Relaxed structures from a DFT study of an O vacancy near the interface of Al2O3 on In-terminated InP(001)

They can include metastable forms and reference structures, such as a clean host or a free molecule. Learned potentials proposed many of the starting structures, and made any amorphous part.

A periodic cell (Al58H2In56O97P48), relaxed in r2SCAN:
261
Lattice="11.8136 0 0 0 11.8136 0 0.3338 0.4991 31.6408" pbc="T T T"
In 0.506 0.145 0.06
In 8.985 3.057 0.136
O 7.892 10.859 0.097
In 2.753 3.311 0.21
In 11.51 6.293 0.151
In 6.064 0.045 0.417
In 8.92 9.233 0.886
In 2.934 9.089 0.991
P 4.52 4.753 1.537
P 7.415 1.781 1.693
P 10.29 4.647 1.687
P 1.546 1.716 1.815
P 1.359 7.405 1.834
P 7.316 7.487 1.755
P 10.646 10.778 1.846
P 4.554 10.638 2.031
In 5.897 3.277 3.134
In 8.969 0.304 3.189
In 11.821 3.196 3.178
In 3.068 6.07 3.208
In 8.849 6.092 3.241
In 0.047 9.107 3.301
In 2.976 0.328 3.379
In 5.979 8.986 3.359
P 4.548 1.774 4.736
P 10.373 1.767 4.742
P 1.552 4.614 4.678
P 7.387 4.636 4.733
P 10.368 7.574 4.706
P 7.51 10.564 4.674
P 4.428 7.575 4.777
P 1.556 10.551 4.785
In 6.008 0.217 6.162
In 11.847 0.24 6.188
In 3.01 3.18 6.211
In 8.887 3.195 6.223
In 0.081 6.114 6.156
In 5.95 6.118 6.227
In 8.933 9.079 6.193
In 3.009 9.088 6.268
P 1.536 1.692 7.677
P 7.447 1.682 7.695
P 4.478 4.643 7.702
P 10.409 4.66 7.667
P 1.521 7.584 7.691
P 7.442 7.614 7.674
P 4.525 10.574 7.679
P 10.397 10.554 7.677
In 8.939 6.142 9.14
In 3.019 0.218 9.15
In 8.927 0.205 9.167
In 5.963 3.164 9.162
In 11.869 3.167 9.152
In 3.006 6.116 9.167
In 5.975 9.083 9.167
In 11.857 9.067 9.156
P 4.488 1.692 10.64
P 10.416 1.673 10.642
P 1.516 4.657 10.643
P 7.466 4.654 10.609
P 4.508 7.573 10.633
P 1.526 10.548 10.616
P 10.403 7.589 10.658
P 7.457 10.541 10.654
In 5.993 0.235 12.111
In 2.995 3.172 12.092
In 8.942 3.183 12.082
In 6.015 6.12 12.119
In 2.984 9.036 12.057
In 8.918 9.05 12.136
In 11.872 11.993 12.141
In 11.87 6.114 12.159
P 4.482 10.504 13.481
P 1.522 1.712 13.581
P 7.48 1.734 13.57
P 4.519 4.617 13.555
P 10.401 4.61 13.629
P 1.529 7.622 13.625
P 10.373 10.517 13.629
P 7.492 7.556 13.653
In 3.038 11.991 14.93
In 3.067 6.115 14.994
In 5.994 9.138 15
In 8.923 0.252 15.074
In 5.963 3.147 15.072
In 11.819 3.099 15.133
In 8.957 6.046 15.171
In 11.79 9.007 15.151
P 4.678 1.407 16.442
P 1.665 4.566 16.448
P 1.446 10.694 16.441
P 4.586 7.57 16.477
P 7.318 10.711 16.49
P 7.429 4.551 16.645
P 10.406 1.6 16.673
P 10.519 7.382 16.737
In 2.927 9.033 17.589
In 8.862 9.064 17.586
In 3.072 2.832 17.654
In 6.312 6.406 17.971
In 0.331 0.391 18.222
In 8.832 2.955 18.169
In 0.639 5.976 18.254
O 1.411 7.847 18.407
In 6.028 0.306 18.478
O 7.294 8.083 18.614
O 1.456 2.06 18.77
O 7.743 1.388 19.152
O 4.365 3.343 19.177
H 9.605 4.036 19.276
O 8.587 10.227 19.378
O 2.628 9.909 19.475
O 4.222 0.65 19.741
O 3.258 6.05 19.728
O 5.597 10.247 19.788
O 0.623 4.66 19.904
Al 1.168 8.679 19.941
Al 7.101 9.289 19.913
Al 4.473 4.86 20.029
O 5.973 5.838 19.97
O 11.303 9.332 20.003
O 11.505 11.795 20.136
Al 1.059 2.96 20.225
Al 10.05 10.689 20.34
Al 3.919 10.8 20.332
Al 4.3 2.215 20.748
O 11.933 7.146 20.788
Al 7.902 1.428 20.966
O 11.354 2.498 20.983
O 6.173 2.167 21.116
O 2.524 2.962 21.22
Al 2.971 6.965 21.187
O 9.476 0.487 21.339
Al 0.434 5.567 21.407
O 7.101 8.249 21.39
Al 6.127 6.73 21.537
O 4.686 4.017 21.596
Al 10.886 8.423 21.57
O 8.462 3.084 21.683
O 9.497 9.646 21.686
Al 11.321 0.839 21.818
O 3.174 10.596 22
Al 10.198 3.296 22.106
Al 6.607 3.683 22.112
O 4.476 6.935 22.149
O 7.239 11.951 22.131
O 2.078 5.675 22.172
O 4.191 1.139 22.34
O 10.859 4.945 22.343
O 6.846 5.451 22.546
Al 2.149 9.189 22.54
O 1.2 0.902 22.552
Al 3.012 4.093 22.594
O 9.789 7.424 22.616
Al 8.383 8.608 22.703
O 0.327 9.126 22.673
Al 5.875 1.06 22.803
Al 8.899 11.511 23.001
Al 2.786 12.065 23.043
O 10.793 11.505 23.238
O 10.92 2.324 23.415
O 6.413 2.678 23.56
Al 10.179 6.048 23.629
O 1.554 3.737 23.761
O 2.821 8.104 23.794
Al 1.001 2.048 23.95
O 4.098 4.744 23.882
O 8.46 10.008 23.897
Al 3.76 6.558 23.979
O 7.55 7.718 24.035
Al 11.774 10.294 23.991
O 8.747 1.133 24.132
Al 7.147 6.03 24.243
O 1.791 10.402 24.23
O 8.869 5.21 24.425
O 6.071 0.438 24.579
O 2.737 1.242 24.55
O 11.661 6.378 24.569
Al 7.247 1.75 24.785
Al 1.121 5.116 24.863
O 5.263 6.854 24.858
Al 10.223 1.644 25.066
Al 2.368 9.021 25.24
Al 8.117 8.968 25.31
O 12.01 1.433 25.394
Al 4.988 4.533 25.385
O 6.724 4.765 25.411
O 2.557 5.959 25.388
O 10.968 9.59 25.392
O 6.314 9.578 25.597
O 9.408 7.612 25.747
Al 8.456 4.14 25.881
Al 11.327 7.789 25.857
O 10.149 3.328 25.955
Al 3.646 1.393 26.063
O 4.573 2.952 26.133
Al 5.367 8.172 26.054
Al 6.031 11.254 26.051
O 7.757 2.509 26.235
O 0.988 4.288 26.445
O 1.21 8.341 26.363
O 3.694 8.771 26.354
O 9.682 0.476 26.467
O 4.519 11.811 26.747
O 8.555 9.735 26.907
Al 10.229 10.535 26.872
Al 0.711 0.988 26.981
O 4.466 5.319 27.001
Al 2.582 5.09 27.133
Al 11.357 3.599 27.229
O 11.069 6.548 27.178
Al 9.304 6.656 27.225
O 6.541 7.459 27.236
O 12.029 11.185 27.226
O 2.35 1.445 27.309
O 8.621 5.058 27.423
O 6.893 12.096 27.398
Al 8.385 1.296 27.572
Al 2.568 8.093 27.729
Al 4.783 3.643 27.892
O 11.501 2.004 28.033
O 1.9 6.433 28.096
Al 5.532 6.325 28.25
Al 7.641 8.862 28.261
O 3.039 3.797 28.366
O 10.79 9.431 28.407
Al 12.06 6.14 28.541
O 4.135 7.549 28.516
Al 5.354 12.167 28.529
O 4.857 2.074 28.625
O 6.139 4.625 28.63
O 6.075 9.688 28.633
O 8.556 2.685 28.744
O 8.827 7.478 28.655
O 11.636 4.44 28.811
O 1.978 9.53 28.84
Al 0.387 10.374 28.758
Al 3.037 1.923 28.937
Al 7.87 4.262 28.893
O 9.19 12.126 29.016
O 3.659 11.949 29.339
Al 10.634 1.231 29.405
Al 5.149 8.553 29.561
Al 10.004 8.403 29.671
O 11.461 7.119 29.795
O 8.465 9.545 29.771
O 6.096 7.089 29.918
O 11.775 11.72 29.885
Al 2.998 10.502 29.964
Al 8.026 11.215 29.982
O 6.427 12.034 30.009
O 1.719 2.164 30.144
Al 0.547 3.504 30.163
O 8.116 4.841 30.6
O 10.895 2.489 30.716
O 4.146 9.368 30.704
H 4.28 3.003 30.86
O 1.267 4.75 31.184
O 10.372 8.442 31.426
O 2.094 10.834 31.427
In 6.789 6.215 31.633

A periodic cell (Al58H2In56O97P48, charge +1, net moment 1 μB), relaxed in r2SCAN:
261
Lattice="11.8136 0 0 0 11.8136 0 0.3338 0.4991 31.6408" pbc="T T T"
In 6.467 5.707 0.003
In 0.501 0.138 0.065
O 7.916 10.868 0.094
In 8.993 3.054 0.153
In 2.761 3.311 0.216
In 11.51 6.298 0.158
In 6.076 0.037 0.417
In 8.929 9.235 0.9
In 2.936 9.088 1.004
P 4.528 4.746 1.54
P 7.418 1.773 1.699
P 10.297 4.646 1.692
P 1.551 1.711 1.812
P 1.363 7.4 1.839
P 7.325 7.484 1.758
P 10.655 10.776 1.858
P 4.564 10.634 2.032
In 5.901 3.268 3.139
In 8.972 0.3 3.197
In 11.828 3.188 3.179
In 3.072 6.061 3.209
In 8.852 6.086 3.247
In 0.052 9.099 3.309
In 2.981 0.322 3.377
In 5.982 8.978 3.362
P 4.55 1.765 4.739
P 10.378 1.761 4.745
P 1.557 4.604 4.679
P 7.39 4.627 4.737
P 10.372 7.565 4.711
P 7.514 10.554 4.677
P 4.432 7.565 4.779
P 1.564 10.544 4.789
In 6.01 0.205 6.16
In 11.849 0.23 6.187
In 3.011 3.168 6.21
In 8.89 3.185 6.224
In 0.084 6.101 6.154
In 5.951 6.106 6.227
In 8.935 9.068 6.193
In 3.013 9.076 6.268
P 1.538 1.681 7.68
P 7.449 1.668 7.696
P 4.479 4.63 7.704
P 10.413 4.648 7.67
P 1.524 7.568 7.691
P 7.444 7.602 7.677
P 10.4 10.542 7.678
P 4.53 10.56 7.682
In 3.02 0.202 9.143
In 8.941 6.128 9.134
In 11.858 9.05 9.147
In 8.926 0.188 9.163
In 5.962 3.146 9.154
In 11.87 3.154 9.151
In 3.004 6.099 9.165
In 5.979 9.07 9.166
P 4.49 1.671 10.639
P 10.418 1.653 10.642
P 7.466 4.638 10.603
P 4.505 7.56 10.632
P 1.528 10.528 10.612
P 1.517 4.639 10.652
P 10.405 7.576 10.659
P 7.461 10.525 10.663
In 5.988 0.215 12.108
In 2.993 3.143 12.086
In 8.937 3.161 12.066
In 6.011 6.101 12.1
In 2.984 9.023 12.051
In 8.926 9.033 12.136
In 11.871 11.965 12.127
In 11.871 6.104 12.153
P 4.522 4.595 13.544
P 4.477 10.484 13.493
P 1.53 1.664 13.581
P 7.478 1.715 13.568
P 10.398 4.59 13.615
P 7.479 7.542 13.644
P 1.526 7.617 13.633
P 10.384 10.497 13.645
In 3.073 6.102 14.963
In 5.99 9.119 15
In 3.031 11.952 14.952
In 5.957 3.126 15.058
In 11.816 3.061 15.087
In 8.927 6.013 15.129
In 8.914 12.041 15.062
In 11.816 9.013 15.173
P 4.673 1.395 16.447
P 1.669 4.525 16.391
P 4.598 7.528 16.479
P 1.478 10.669 16.539
P 7.311 10.697 16.497
P 7.421 4.532 16.633
P 10.393 1.593 16.655
P 10.466 7.37 16.705
In 3.064 2.825 17.638
In 2.94 8.941 17.634
In 8.849 9.066 17.618
In 6.337 6.387 17.968
In 8.824 2.956 18.144
In 0.494 5.917 18.085
In 0.287 0.44 18.229
O 1.338 7.775 18.332
In 6.015 0.299 18.464
O 7.28 8.078 18.627
O 1.434 2.1 18.769
O 7.739 1.388 19.134
O 4.357 3.35 19.167
H 9.63 4.033 19.238
O 8.51 10.255 19.405
O 2.553 9.713 19.631
O 3.327 6.106 19.73
O 4.176 0.62 19.752
Al 0.978 8.676 19.772
O 5.516 10.195 19.784
O 0.616 4.746 19.874
Al 7.049 9.288 19.912
O 11.137 9.289 19.904
Al 4.505 4.867 20.014
O 6.012 5.831 19.98
Al 1.051 3.028 20.208
O 11.514 11.75 20.157
Al 9.981 10.738 20.33
Al 3.873 10.766 20.345
Al 4.303 2.235 20.722
Al 7.904 1.458 20.945
O 0.329 7.309 20.89
O 11.356 2.526 20.96
O 6.182 2.199 21.087
O 2.514 3 21.209
Al 3.047 6.916 21.221
O 9.479 0.526 21.32
Al 0.472 5.641 21.387
O 7.117 8.269 21.397
Al 6.158 6.741 21.541
O 4.686 4.043 21.59
Al 10.894 8.517 21.59
O 8.471 3.118 21.661
O 9.508 9.727 21.727
Al 11.317 0.864 21.807
O 3.169 10.655 22.043
Al 10.209 3.344 22.086
Al 6.625 3.704 22.1
O 7.241 11.969 22.102
O 2.109 5.691 22.167
O 4.514 6.983 22.178
O 4.215 1.215 22.318
O 10.879 5.011 22.294
O 1.196 0.934 22.548
O 6.861 5.465 22.55
Al 3.029 4.101 22.602
O 9.83 7.477 22.599
O 0.36 9.288 22.596
Al 8.388 8.645 22.711
Al 2.147 9.354 22.729
Al 5.895 1.086 22.791
Al 2.816 0.383 22.999
Al 8.894 11.53 22.998
O 10.783 11.564 23.264
O 10.925 2.374 23.403
O 6.423 2.696 23.544
Al 10.192 6.082 23.62
O 1.558 3.766 23.757
O 2.807 8.117 23.809
Al 0.976 2.087 23.948
O 4.109 4.762 23.892
O 8.447 10.034 23.911
Al 3.769 6.571 24.029
O 7.577 7.726 24.025
Al 11.75 10.35 24.024
O 8.74 1.164 24.109
Al 7.161 6.043 24.247
O 1.763 10.367 24.308
O 8.889 5.222 24.408
O 2.744 1.274 24.537
O 6.074 0.449 24.556
O 11.671 6.404 24.562
Al 7.243 1.767 24.785
Al 1.122 5.135 24.877
O 5.28 6.879 24.87
Al 10.217 1.648 25.056
Al 2.348 8.985 25.312
Al 8.115 8.976 25.321
O 12.007 1.423 25.378
Al 5.008 4.52 25.391
O 6.741 4.771 25.401
O 2.557 5.984 25.395
O 10.955 9.585 25.387
O 6.309 9.576 25.595
O 9.405 7.61 25.761
O 10.16 3.332 25.945
Al 8.472 4.144 25.876
Al 11.312 7.79 25.887
Al 6.03 11.259 26.032
Al 3.649 1.392 26.064
O 4.593 2.94 26.125
Al 5.371 8.177 26.088
O 7.764 2.518 26.23
O 9.675 0.473 26.443
O 0.996 4.287 26.443
O 1.186 8.324 26.418
O 3.687 8.742 26.393
O 4.513 11.797 26.722
O 8.548 9.735 26.916
Al 10.217 10.54 26.89
Al 0.706 0.983 26.975
O 4.473 5.309 26.997
Al 2.59 5.079 27.149
Al 11.359 3.598 27.232
O 11.064 6.523 27.181
Al 9.299 6.647 27.239
O 6.547 7.451 27.248
O 12.024 11.178 27.221
O 2.347 1.439 27.298
O 8.621 5.048 27.425
O 6.889 12.097 27.378
Al 8.385 1.29 27.564
Al 2.567 8.072 27.786
Al 4.792 3.628 27.895
O 11.493 1.996 28.018
O 1.899 6.412 28.116
Al 5.543 6.314 28.268
Al 7.636 8.857 28.273
O 3.048 3.782 28.359
O 10.787 9.426 28.403
O 4.137 7.523 28.548
Al 5.36 12.144 28.528
O 4.858 2.053 28.611
O 6.144 4.612 28.632
Al 12.054 6.127 28.553
O 6.059 9.678 28.623
O 8.564 2.67 28.739
O 8.827 7.474 28.664
O 11.64 4.426 28.814
Al 0.385 10.37 28.76
Al 3.038 1.907 28.936
Al 7.876 4.247 28.9
O 1.974 9.518 28.859
O 9.201 12.108 28.99
O 3.662 11.932 29.326
Al 10.633 1.23 29.403
Al 5.155 8.544 29.578
Al 10.003 8.403 29.678
O 11.456 7.116 29.797
O 8.46 9.543 29.772
O 6.117 7.086 29.924
O 11.774 11.716 29.882
Al 3.001 10.496 29.977
Al 8.044 11.216 29.985
O 6.44 12.023 30.002
O 1.716 2.151 30.133
Al 0.55 3.495 30.172
O 8.122 4.827 30.602
O 10.895 2.482 30.716
O 4.149 9.362 30.714
H 4.27 3.005 30.843
O 1.272 4.744 31.184
O 10.381 8.454 31.427
O 2.099 10.836 31.436

A periodic cell (Al58H2In56O97P48, charge +2), relaxed in r2SCAN:
261
Lattice="11.8136 0 0 0 11.8136 0 0.3338 0.4991 31.6408" pbc="T T T"
In 6.442 5.741 0.016
In 0.471 0.081 0.136
In 9 3.085 0.134
O 7.956 10.926 0.138
In 2.832 3.21 0.273
In 11.392 6.516 0.264
In 6.078 0.103 0.418
In 8.935 9.312 1.013
In 2.966 9.13 1.103
P 4.52 4.766 1.525
P 7.43 1.829 1.696
P 10.303 4.694 1.668
P 7.331 7.52 1.753
P 1.523 1.702 1.855
P 1.353 7.459 1.886
P 10.659 10.831 1.949
P 4.59 10.705 2.055
In 5.91 3.319 3.141
In 8.962 0.389 3.239
In 11.841 3.249 3.181
In 3.069 6.08 3.212
In 8.854 6.118 3.259
In 2.988 0.37 3.414
In 5.999 9.035 3.376
In 0.071 9.153 3.386
P 4.556 1.835 4.742
P 1.55 4.664 4.69
P 7.382 4.686 4.736
P 10.355 7.619 4.721
P 7.515 10.623 4.686
P 10.378 1.855 4.753
P 4.423 7.623 4.755
P 1.578 10.609 4.825
In 6.014 0.284 6.17
In 11.854 0.321 6.186
In 3.021 3.242 6.216
In 8.891 3.271 6.237
In 0.085 6.179 6.165
In 5.951 6.185 6.216
In 8.938 9.145 6.205
In 3.03 9.136 6.28
P 1.536 1.769 7.672
P 7.448 1.759 7.694
P 4.479 4.723 7.69
P 10.406 4.741 7.67
P 1.517 7.661 7.691
P 7.432 7.687 7.663
P 4.527 10.648 7.676
P 10.402 10.64 7.662
In 3.019 0.296 9.136
In 5.968 3.251 9.144
In 11.877 3.255 9.137
In 3.012 6.201 9.148
In 8.936 6.232 9.126
In 11.863 9.171 9.142
In 8.944 0.294 9.152
In 5.979 9.164 9.153
P 4.482 1.785 10.613
P 10.421 1.776 10.628
P 1.521 4.749 10.616
P 7.457 4.751 10.592
P 4.494 7.673 10.613
P 10.392 7.702 10.627
P 7.469 10.629 10.619
P 1.52 10.654 10.617
In 6.004 0.327 12.042
In 2.972 9.13 12.04
In 11.884 0.313 12.13
In 3.006 3.28 12.057
In 8.947 3.291 12.051
In 6.003 6.226 12.081
In 11.879 6.237 12.088
In 8.915 9.155 12.113
P 4.498 10.61 13.428
P 7.46 1.835 13.512
P 4.512 4.734 13.534
P 1.538 1.86 13.588
P 10.38 4.787 13.562
P 1.509 7.716 13.599
P 7.46 7.669 13.619
P 10.384 10.633 13.59
In 3.111 0.318 14.863
In 8.892 0.34 14.98
In 5.972 3.262 15.008
In 11.824 3.34 15.04
In 3.034 6.211 14.958
In 5.951 9.223 14.961
In 8.984 6.24 15.134
In 11.746 9.088 15.113
P 1.533 10.771 16.317
P 4.716 1.549 16.431
P 7.324 10.774 16.443
P 10.341 1.844 16.481
P 1.671 4.707 16.526
P 4.548 7.646 16.474
P 7.469 4.64 16.567
P 10.525 7.508 16.732
In 3.064 2.905 17.645
In 8.78 9.07 17.552
In 2.964 9.152 17.619
In 0.266 0.626 17.786
In 6.262 6.386 17.892
In 8.841 3.089 18.109
In 6.16 0.353 18.343
O 1.232 8.185 18.373
In 1.257 6.116 18.554
O 7.195 8.08 18.572
O 1.502 1.992 18.81
O 7.949 1.343 19.055
O 4.11 3.567 19.294
H 9.606 4.025 19.346
Al 0.676 9.607 19.302
O 11.498 11.138 19.298
O 8.454 10.187 19.414
O 2.483 10.109 19.533
O 4.41 0.77 19.652
O 3.065 6.304 19.756
O 5.465 10.174 19.817
O 5.898 5.827 19.886
Al 6.984 9.249 19.89
O 0.778 4.55 20.047
O 10.996 8.966 20.041
Al 4.319 5.067 20.242
Al 1.131 2.811 20.309
Al 9.962 10.55 20.283
Al 3.91 10.963 20.268
Al 4.616 2.344 20.642
Al 8.089 1.438 20.844
O 6.433 2.431 20.86
O 11.442 2.352 21.082
O 0.696 7.146 21.191
O 9.762 0.394 21.268
Al 6.215 6.656 21.431
Al 2.68 7.014 21.35
O 7.133 8.196 21.374
Al 0.563 5.437 21.537
O 2.441 2.542 21.56
O 4.536 3.946 21.648
Al 11.156 8.333 21.65
O 8.664 3.026 21.693
O 9.445 9.808 21.836
O 4.509 6.578 21.92
O 3.075 11.024 21.922
O 7.39 11.997 21.984
Al 10.332 3.303 22.13
Al 6.937 3.626 22.09
O 4.515 1.26 22.18
O 2.225 5.455 22.197
Al 11.224 0.895 22.264
O 10.905 4.953 22.385
O 6.935 5.387 22.471
O 0.348 9.541 22.479
Al 2.853 0.905 22.602
O 9.937 7.46 22.63
O 2.901 8.244 22.57
Al 3.042 3.916 22.724
Al 8.423 8.591 22.695
Al 2.121 9.754 22.698
O 1.09 0.746 22.805
Al 6.061 0.967 22.824
Al 8.932 11.34 22.988
O 10.932 2.3 23.483
O 6.569 2.61 23.484
Al 3.896 6.457 23.649
O 10.728 11.515 23.596
Al 10.162 6.037 23.678
O 1.473 3.792 23.855
O 7.636 7.612 23.989
O 8.363 9.947 23.962
O 8.77 1.066 24.092
Al 1.046 2.076 24.104
O 3.979 4.675 24.065
Al 11.738 10.203 24.14
Al 7.139 5.957 24.21
O 2.852 1.483 24.381
O 8.853 5.12 24.404
O 1.729 9.88 24.451
O 6.163 12.182 24.526
O 11.585 6.362 24.684
O 2.391 6.671 24.66
O 5.261 6.868 24.67
Al 7.317 1.697 24.787
Al 1.226 5.289 24.853
Al 10.22 1.51 25.113
Al 2.194 8.364 25.285
Al 8.049 8.867 25.333
O 6.672 4.752 25.42
O 12.041 1.434 25.496
Al 4.94 4.496 25.51
O 10.887 9.436 25.462
O 6.236 9.471 25.563
Al 8.481 4.091 25.911
O 9.3 7.497 25.857
Al 3.663 1.35 26.013
O 10.204 3.305 25.99
Al 11.18 7.675 26.031
Al 5.274 8.073 25.997
Al 6.018 11.169 25.989
O 7.794 2.464 26.226
O 4.625 2.887 26.225
O 3.575 8.479 26.346
O 1.204 4.425 26.451
O 9.645 12.216 26.487
O 1.065 8.098 26.58
O 4.485 11.721 26.605
O 8.458 9.676 26.915
Al 10.141 10.459 26.915
O 4.207 5.324 26.99
Al 0.72 0.88 27.06
Al 11.485 3.55 27.19
O 6.389 7.387 27.223
O 2.371 1.386 27.278
O 10.94 6.382 27.302
Al 9.178 6.565 27.345
O 11.983 11.087 27.25
O 6.868 11.995 27.355
O 8.51 4.973 27.47
Al 8.327 1.232 27.609
Al 2.532 4.904 27.616
Al 2.481 8 27.875
O 11.514 1.943 28.042
Al 4.811 3.417 27.991
O 1.823 6.344 28.327
Al 5.415 6.304 28.299
Al 7.516 8.865 28.276
O 10.696 9.343 28.407
Al 5.376 11.894 28.544
O 3.125 3.609 28.605
O 6.015 4.589 28.608
O 4.036 7.489 28.645
O 5.904 9.698 28.586
O 4.875 1.836 28.654
Al 11.944 6.065 28.687
O 8.672 7.46 28.707
O 8.327 2.597 28.785
O 11.796 4.312 28.795
Al 0.303 10.274 28.799
Al 7.751 4.2 28.936
O 1.873 9.408 28.943
Al 3.068 1.669 28.991
O 9.205 12.097 29.016
O 3.632 11.724 29.27
Al 10.67 1.161 29.434
Al 5.086 8.53 29.614
Al 9.861 8.397 29.707
O 8.342 9.544 29.764
O 11.202 6.981 29.904
O 6.086 7.091 29.906
O 11.744 11.619 29.918
Al 2.918 10.379 30.045
O 6.434 11.921 30.034
O 1.711 1.943 30.135
Al 8.069 11.227 30.054
Al 0.624 3.363 30.204
O 8.049 4.821 30.599
O 10.895 2.446 30.709
O 4.104 9.3 30.79
H 4.354 2.7 31.071
O 1.393 4.582 31.171
O 10.398 8.66 31.394
O 2.08 10.803 31.503
